r²SCAN shifted to the HSE06 gap predicts that tetragonal O<sub>6</sub>TiTlV [P4<sub>2</sub>nm] has a calculated absorption edge offset above E<sub>g</sub> of 0.48 eV, a photon energy hν at the 10 per micron onset of direct absorption of 2.63 eV, an absorption coefficient at 589 nm from direct transitions of 0.015 per μm and a photovoltaic efficiency limit of a 0.5 μm film from direct optical transitions of 11.7 %.